An O atom (of a hydroxyl; neighbours Ga at 1.93 Å (which has 4 O), Zn at 2.06 Å (4 O), In at 2.31 Å (6 O); H at 0.982 Å; 0.98 Å from the defect) at interstitial H (charge +1; as a hydroxyl; nearest metals Ga at 2.4 Å, Zn at 2.5 Å, Ga at 2.7 Å, Zn at 2.8 Å and In at 2.9 Å) in amorphous In-Ga-Zn oxide (In:Ga:Zn = 1:1:2) was studied in HSE06 on r2SCAN geometries (remark: such values missed their lab check; a learned potential made the glass), where its ¹⁷O quadrupolar coupling constant C_Q equals -5.82 MHz and its quadrupolar asymmetry parameter ηQ equals 0.09.